formula, space group, functional, result
PbSi₅C₃Ge₃, P3m1, PET-OMAD-S (machine-learned potential), shear modulus (Hill average) 51.73 GPa; Young's modulus (Hill average) 132.4 GPa; elastic constant C11 160.0 GPa; elastic constant C12 60.95 GPa; elastic constant C13 60.13 GPa; elastic constant C33 231.1 GPa
Ta₃Si₃C₅, Cm, PET-OMat-S (machine-learned potential), shear modulus (Hill average) 119.5 GPa; Young's modulus (Hill average) 303.6 GPa
ruthenium nickel silicide (RuNiSi₂), P2₁, DFT-r2SCAN, shear modulus (Hill average) 106.6 GPa; Young's modulus (Hill average) 277.1 GPa; Poisson's ratio (Hill average) 0.299; longitudinal speed of sound in a polycrystal 7.061 km/s; transverse speed of sound in a polycrystal 3.778 km/s; elastic Debye temperature 548.8 K
intermetallic Fe₂CoNi, P4mm, MEAM (force field), shear modulus (Hill average) 57.10 GPa; Young's modulus (Hill average) 156.0 GPa; elastic constant C11 211.6 GPa; elastic constant C12 186.9 GPa; elastic constant C13 183.7 GPa; elastic constant C33 212.8 GPa